{"compound": "short-circuited Mo(110)/Hf0.5Zr0.5O2(001)/Mo(110) capacitor with a polar Pca2_1 film", "system": "8 cation planes thick, ordered alloy, bcc Mo strained to fit the film, abrupt single-domain model, polarization counted from cubic fluorite, with Ti in place of all the outermost cations at its top interface, polarized toward the top interface, at the interface that the polarization points away from", "method": "r2SCAN+rVV10", "remark": "not checked against measurements", "surface density of contacts between the film's O and the electrode's Mo [per nm²]": 18.9, "smallest interatomic separation between film-side O and electrode-side Mo [Å]": 2.06, "average length of interfacial contacts between O atoms of the film and Mo atoms of the electrode [Å]": 2.18, "surface density of contacts between the film's Zr and the electrode's Mo [per nm²]": 13.9, "smallest interatomic separation between film-side Zr and electrode-side Mo [Å]": 2.95, "average length of interfacial contacts between Zr atoms of the film and Mo atoms of the electrode [Å]": 3.42}